Compound; Symmetry; System; Method; Remark; Surface energy per unit area [J/m^2]
AlGa2N3; Cmc21; (100) surface, 14.2 Å film; r²SCAN; -; 2.00
(100) tetragonal AgCuTeO surface; P4/nmm; 7.5 Å thin film; LDA; doubtful: it includes the strain energy of another functional's geometry; 0.32
(11-20) rhombohedral Ir2PdNi surface; R-3m; 4.0 Å thin film; vdW-DF-cx; doubtful: it includes the strain energy of another functional's geometry; 3.27
(100) tetragonal Al2MoO6 surface; P4_2/mnm; 9.0 Å thin film; HSE06; -; 1.07